Computed values

Ba3PtPd4Au4 (P2)
functional: HISS+SOC
near-Fermi-level density of states (DOS, window half-width ≈ 0.4 eV): 0.237 states/eV per atom

niobium monoxide (No. 221), cerium substitutional on niobium, 1-in-12 replacement
functional: r²SCAN+SOC
near-Fermi-level density of states (DOS, window half-width ≈ 0.4 eV): 0.443 states/eV per atom

AsIn2N (No. 1), neutral missing nitrogen atom (site 2 of 3), 24 atoms/cell
functional: DFT-r2SCAN
average outward movement of the atoms coordinating the defect site: -0.013 angstrom
largest displacement magnitude among host-lattice atoms: 0.237 angstrom

F6Mg2Pb (No. 162), (11-20) face, slab thickness = 10.6 Å
functional: DFT (LDA)
remark: doubtful: it includes the strain energy of another functional's geometry
surface energy: 0.79 J/m2